PdAg4Zn5(110) (P4/mmm) (8.8 Å slab) was studied in HSE12s, where its work function φ equals 4.6 eV.
YIr2B2(010) (Fddd) (6.9 Å slab) was studied in HSE12, where its work function φ equals 4.8 eV.
Within HSE12s, an Al_Zn center in B2 YbZn (1-in-16 replacement) (remark: doubtful) is found to have a density of electronic states g(E) within roughly 0.4 eV on either side of the Fermi level of 0.505 states/eV per atom.
A neutral Co-on-Sc antisite in Sc3Co2In4 (P-6) (27-atom cell) was studied in HISS, where its density of electronic states g(E) within roughly 0.4 eV on either side of the Fermi level equals 0.281 states/eV per atom, its DOS spin polarization near EF equals 0.92 %, its total spin magnetic moment of the cell equals 7.974 Bohr magnetons and its maximum spin magnetic moment on a single atom equals 1.970 Bohr magnetons.